[r²SCAN] MgP2H2F10 [P-1, no. 2]: net magnetization = 0.00 μ_B/atom
[r²SCAN] TeO2 [Pbcn, no. 60]: net magnetization = 0.00 μ_B/atom
[r²SCAN] NiHoB4 [Pbam, no. 55] (remark: 4f moments left out): net magnetization = 0.00 μ_B/atom
[r2SCAN+rVV10] Pb2MgAs2 [P-3m1, no. 164]: net magnetization = 0.00 μ_B/atom
[r2SCAN+D4] Zr5Te6 [Pm]: net magnetization = 0.00 μ_B/atom
[GGA-PBE] ordered Mg0.5Hg0.5 [Pm-3m, no. 221]: net magnetization = 0.00 μ_B/atom
[r²SCAN] ThGeTe [P4/nmm]: net magnetization = 0.00 μ_B/atom
[GGA-PBEsol] AlHgLi2 [F-43m, no. 216]: net magnetization = 0.00 μ_B/atom
[optB86b-vdW] Ca3Sb2I6 [R-3m, no. 166]: net magnetization = 0.00 μ_B/atom
[r²SCAN] B33 NiZr: net magnetization = 0.00 μ_B/atom
[r²SCAN] SrNi2Ge [P63/mmc]: net magnetization = 0.00 μ_B/atom
[r2SCAN+rVV10] BiCaS2Cl [C2/m, no. 12]: net magnetization = 0.00 μ_B/atom